| formula | case | functional | remark | result |
|---|---|---|---|---|
| non-crystalline HfO2 with 6.7 surface OH groups per square nanometer | reaction O-H* + MoCl5 → O-MoCl4* + HCl at a full inhibitor layer of aniline (bound by aniline + OH* → C6H6N* + H2O; 4.2 per nm²), less one molecule per cell,, cell footprint 1.19 nm² | rev-vdW-DF2//r²SCAN+rVV10 | not checked against measurements; one patch of a glass that a learned potential made; other bonds change too | reaction energy between isolated reactants and isolated products -1.03 eV |
| formation of cyclo[CCCH2CHCHCCHCH]* and H* from cyclo[CCCH2CHCHCCH2CH]* on the Rh(111) facet | - | rev-vdW-DF2 | not checked against measurements | ΔE of reaction with adsorbates at infinite separation -0.29 eV |
| the reaction WHCl5* → WCl5* + H* on W(110) | - | optB88-vdW//rev-vdW-DF2 | this method puts whole depositions too far uphill; a pose with a barely broken bond is lower | ΔE of reaction with adsorbates at infinite separation -1.24 eV |
| the reaction CH3NC(CH3)NCHO* → CH3NC(CH3)NCO* + H* on Cu(111) | - | optB88-vdW//rev-vdW-DF2 | not checked against measurements | ΔE of reaction with adsorbates at infinite separation 0.81 eV |
| hydroxylated α-cristobalite SiO2(101) with 4.9 single silanols per nm² | reaction O-H* + B2H6 → O-B2H5* + H2 (first ligand exchange), cell cross-section 1.63 nm² parallel to the surface | RPBE//r²SCAN+rVV10 | not checked against measurements; other bonds change too | energy of the separated products relative to the separated reactants 0.49 eV; energy change from separated reactants to products still adsorbed on the surface 0.43 eV; ΔE_des of the gaseous product 0.06 eV |
| the reaction MoCp2Cl2* + O* → Mo(cyclo[CCHCHCHCH])CpCl2* + OH* on Mo(110) | - | RPBE//rev-vdW-DF2 | this method puts whole depositions too far uphill | ΔE of reaction with adsorbates at infinite separation -2.01 eV |
| amorphous Si3N4, surface groups: 4.3 NH2/nm² + 4.3 NH/nm² | reaction Ru(tmm)(CO)3 → Ru(tmm)(CO)2* + CO (Ru(tmm)(CO)3 = tricarbonyl(trimethylenemethane)ruthenium) at a full inhibitor layer of butanal (bound by butanal → C4H8O*; 0.9 per nm²), cell footprint 1.16 nm² | optB88-vdW//r²SCAN+rVV10 | not checked against measurements; its edge-sharing tetrahedra may be unusually reactive; one patch of a glass that a learned potential made; the slab has a lower form | reaction energy from the separated reactants to the adsorbed products -0.23 eV; reaction energy between isolated reactants and isolated products 0.21 eV |
| dissociation of adsorbed MoOI3 into MoI3* and O* on Si-terminated t-MoSi2(112) (tetragonal) | - | r²SCAN+rVV10//rev-vdW-DF2 | this method puts whole depositions too far uphill | ΔE of reaction with adsorbates at infinite separation -0.79 eV |
| splitting of chemisorbed SiH2F into adsorbed SiHF and a hydrogen adatom on Si-terminated C54-type TiSi2(111) | - | r²SCAN+rVV10//rev-vdW-DF2 | not checked against measurements | ΔE of reaction with adsorbates at infinite separation -0.32 eV |
| otherwise clean Si(001)-2×1, calculated in a cell of four dimers | reaction Cl* + H* → HCl(g) (recombinative desorption) at the two atoms of one dimer (Si-Cl and Si-H), cell cross-section 1.18 nm² parallel to the surface | r²SCAN+rVV10 | not checked against measurements | energy change of reaction, final state = separated products 2.93 eV |
| loss of one H atom from adsorbed CHCHCHCHC(C)O to the Ir(211) surface, leaving CCHCHCHC(C)O* and H* | - | RPBE//rev-vdW-DF2 | not checked against measurements | ΔE of reaction with adsorbates at infinite separation -0.04 eV |
| CH2C(O)CHC(C)O* → CH2C(O)CHCO* + C* on Ru(10-11) | - | r²SCAN+rVV10//rev-vdW-DF2 | not checked against measurements | ΔE of reaction with adsorbates at infinite separation -1.03 eV |
| bare TiN(100) surface | reaction RuCp2 → C10H9Ru* + H* (by C-H scission, with the H going to the surface's N; RuCp2 = bis(cyclopentadienyl)ruthenium) at a full inhibitor layer of 3-hexyne (bound by hexyne → C6H9* + ½ H2; 2.8 per nm²), cell footprint 1.78 nm² | r²SCAN+rVV10 | not checked against measurements; a spectator ligand has slipped on or left its metal | reaction energy from the separated reactants to the adsorbed products 2.33 eV |
| the reaction Al(N(CH3)2)2(Me-amd)* → Al(N(CH3)2)2* + Me-amd* on Al/Sc-terminated Al3Sc(111) | Me-amd: N,N'-dimethylacetamidinate | optB88-vdW//rev-vdW-DF2 | this method puts whole depositions too far uphill | ΔE of reaction with adsorbates at infinite separation -0.28 eV |
| amorphous MoO3 with 4.1 OH per nm² (a model of molybdenum's native oxide) | reaction O-H* + Hf(NMe2)4 → O-Hf(NMe2)3* + HNMe2 (Hf(NMe2)4 = tetrakis(dimethylamido)hafnium) at a full inhibitor layer of (dimethylamino)trimethylsilane (bound by SiMe3(NMe2) + H* → SiC3H9* + C2H7N; 2.7 per nm²), less one molecule per cell,, 1.46 nm² cell | rev-vdW-DF2//r²SCAN+rVV10 | not checked against measurements; one patch of a glass that a learned potential made | reaction energy from the separated reactants to the adsorbed products -1.52 eV; reaction energy between isolated reactants and isolated products -1.28 eV |
| dissociation of adsorbed CH2CCHC(CH2)O into adsorbed CH2CCHCCH2 and O on Ni/Si-terminated NiSi(010) (b < a < c setting) | - | RPBE//rev-vdW-DF2 | not checked against measurements | ΔE of reaction with adsorbates at infinite separation -0.94 eV |